Calculations on Cs2LiAgCl4 (P4mm) with hybrid DFT (HSE06) (remark: doubtful: it includes the strain energy of another functional's geometry) yield an excess enthalpy over a mechanical mixture of P4/nmm CsAgCl2 and P4/nmm CsLiCl2 of 3.501 meV atom⁻¹.